Zn2Si2As3P (C2) / r²SCAN+rVV10 / lattice thermal conductivity in its best direction at 300 K by the Boltzmann equation in r2SCAN 22.82 W/(m K)
PdSeS (P2_12_12_1) / r²SCAN+rVV10 / lattice thermal conductivity in its best direction at 300 K by the Boltzmann equation in r2SCAN 19.69 W/(m K)
Cu2Ga2SeS3 (C2) / r2SCAN / lattice thermal conductivity in its best direction at 300 K by the Boltzmann equation in r2SCAN 9.80 W/(m K) / rise in the lattice thermal conductivity in r2SCAN at 300 K with one isotope of each element 0.76 %
LaAs2 (P21/c) / r²SCAN+rVV10 / lattice thermal conductivity in its best direction at 300 K by the Boltzmann equation in r2SCAN 5.16 W/(m K)
yttrium(III) sulfide (Y2S3) (R-3c) / r2SCAN / lattice thermal conductivity in its best direction at 300 K by the Boltzmann equation in r2SCAN 6.62 W/(m K)
CuGa2AsSe2 (I-4m2) / r²SCAN+rVV10 / lattice thermal conductivity in its best direction at 300 K by the Boltzmann equation in r2SCAN 11.77 W/(m K)
1T-ZrSe2 (P-3m1) / r²SCAN+rVV10 / lattice thermal conductivity in its best direction at 300 K by the Boltzmann equation in r2SCAN 11.01 W/(m K)
MgBe2Te3 (Cc) / r2SCAN / lattice thermal conductivity in its best direction at 300 K by the Boltzmann equation in r2SCAN 15.79 W/(m K)
CdGa4Sb4S (R3m) / r²SCAN+rVV10 / lattice thermal conductivity in its best direction at 300 K by the Boltzmann equation in r2SCAN 14.33 W/(m K)
CaAlSiO4F (C2/c) / r2SCAN / lattice thermal conductivity in its best direction at 300 K by the Boltzmann equation in r2SCAN 9.38 W/(m K)
Ba3W2O9 (R-3c) / r2SCAN / lattice thermal conductivity in its best direction at 300 K by the Boltzmann equation in r2SCAN 1.64 W/(m K)
Au2GaAlO4 (P-3m1) / r2SCAN / lattice thermal conductivity in its best direction at 300 K by the Boltzmann equation in r2SCAN 27.05 W/(m K) / rise in the lattice thermal conductivity in r2SCAN at 300 K with one isotope of each element 0.49 %
Na2AuAs (Cmcm) / r2SCAN / lattice thermal conductivity in its best direction at 300 K by the Boltzmann equation in r2SCAN 1.46 W/(m K)
Zn2GeS4 (I-42m) / r2SCAN / lattice thermal conductivity in its best direction at 300 K by the Boltzmann equation in r2SCAN 16.87 W/(m K)
ZrSnSe4 (P-3m1), temperature: 300 / r²SCAN+rVV10 / lattice thermal conductivity in its best direction at 300 K by the Boltzmann equation in r2SCAN 9.92 W/(m K) / mean lattice thermal conductivity with one isotope of each element at 300 K by the Boltzmann equation in r2SCAN 7.18 W/(m K) / share of the heat-carrying phonons' scattering that is by four-phonon collisions at 300 K by the Boltzmann equation in r2SCAN 5.5 % / free path beyond which half of the heat is carried at 300 K by the Boltzmann equation in r2SCAN 40.0 nm / lattice thermal conductivity along a at 300 K by the Boltzmann equation in r2SCAN 9.92 W/(m K) / lattice thermal conductivity along b at 300 K by the Boltzmann equation in r2SCAN 9.92 W/(m K)
Cu2CdGeTe2S2 (C2) / r²SCAN+rVV10 / lattice thermal conductivity in its best direction at 300 K by the Boltzmann equation in r2SCAN 3.98 W/(m K)
zinc tantalate (ZnTa2O6) (P4_2/mnm) / r2SCAN / lattice thermal conductivity in its best direction at 300 K by the Boltzmann equation in r2SCAN 4.72 W/(m K)
AgGaTeSe (I212121) / r2SCAN / lattice thermal conductivity in its best direction at 300 K by the Boltzmann equation in r2SCAN 0.77 W/(m K)
Ag2InGaS4 (I-4) / r2SCAN / lattice thermal conductivity in its best direction at 300 K by the Boltzmann equation in r2SCAN 0.86 W/(m K)
HoBiO3 (R3c) / r2SCAN / lattice thermal conductivity in its best direction at 300 K by the Boltzmann equation in r2SCAN 3.47 W/(m K)
KZnSb (P6_3/mmc) / r2SCAN / lattice thermal conductivity in its best direction at 300 K by the Boltzmann equation in r2SCAN 3.87 W/(m K)
CaRh2O4 (Pnma) / r2SCAN / lattice thermal conductivity in its best direction at 300 K by the Boltzmann equation in r2SCAN 25.12 W/(m K)
AgCdO2 (P-1), temperature: 300, grain: 20 / r2SCAN / lattice thermal conductivity in its best direction at 300 K by the Boltzmann equation in r2SCAN 8.96 W/(m K) / mean lattice thermal conductivity with one isotope of each element at 300 K by the Boltzmann equation in r2SCAN 6.71 W/(m K) / share of the heat-carrying phonons' scattering that is by four-phonon collisions at 300 K by the Boltzmann equation in r2SCAN 10.8 % / free path beyond which half of the heat is carried at 300 K by the Boltzmann equation in r2SCAN 41.3 nm / lattice thermal conductivity along a at 300 K by the Boltzmann equation in r2SCAN 5.39 W/(m K) / lattice thermal conductivity along b at 300 K by the Boltzmann equation in r2SCAN 7.51 W/(m K)
barium magnesium fluoride (BaMgF4) (Cmc2_1) / r2SCAN / lattice thermal conductivity in its best direction at 300 K by the Boltzmann equation in r2SCAN 1.98 W/(m K)
MgP2 (Pna2_1) / r²SCAN+rVV10 / lattice thermal conductivity in its best direction at 300 K by the Boltzmann equation in r2SCAN 13.48 W/(m K)
CuGaSeS (Cc), temperature: 300 / r2SCAN / lattice thermal conductivity in its best direction at 300 K by the Boltzmann equation in r2SCAN 8.73 W/(m K) / mean lattice thermal conductivity with one isotope of each element at 300 K by the Boltzmann equation in r2SCAN 7.65 W/(m K) / share of the heat-carrying phonons' scattering that is by four-phonon collisions at 300 K by the Boltzmann equation in r2SCAN 11.4 % / free path beyond which half of the heat is carried at 300 K by the Boltzmann equation in r2SCAN 154.7 nm / lattice thermal conductivity along a at 300 K by the Boltzmann equation in r2SCAN 7.37 W/(m K) / lattice thermal conductivity along b at 300 K by the Boltzmann equation in r2SCAN 6.66 W/(m K)
Al5O6(BO3) (Cmc21) / r2SCAN / lattice thermal conductivity in its best direction at 300 K by the Boltzmann equation in r2SCAN 11.32 W/(m K)
Ca2ZrTiGe2O10 (P-1) / r2SCAN / lattice thermal conductivity in its best direction at 300 K by the Boltzmann equation in r2SCAN 3.75 W/(m K)
Cd4TeSeS2 (I-4), temperature: 300 / r2SCAN / lattice thermal conductivity in its best direction at 300 K by the Boltzmann equation in r2SCAN 5.03 W/(m K) / mean lattice thermal conductivity with one isotope of each element at 300 K by the Boltzmann equation in r2SCAN 5.02 W/(m K) / share of the heat-carrying phonons' scattering that is by four-phonon collisions in r2SCAN at 300 K 23 % / free path beyond which half of the heat is carried at 300 K by the Boltzmann equation in r2SCAN 184.2 nm / lattice thermal conductivity along a at 300 K by the Boltzmann equation in r2SCAN 5.03 W/(m K) / lattice thermal conductivity along b at 300 K by the Boltzmann equation in r2SCAN 5.03 W/(m K)
LaSiTe3 (P21/c) / r2SCAN / lattice thermal conductivity in its best direction at 300 K by the Boltzmann equation in r2SCAN 0.99 W/(m K)
Sr5MoN5 (C2/m) / r²SCAN+rVV10 / lattice thermal conductivity in its best direction at 300 K by the Boltzmann equation in r2SCAN 2.61 W/(m K)
GaGeO3 (P-31m) / r2SCAN / lattice thermal conductivity in its best direction at 300 K by the Boltzmann equation in r2SCAN 30.02 W/(m K)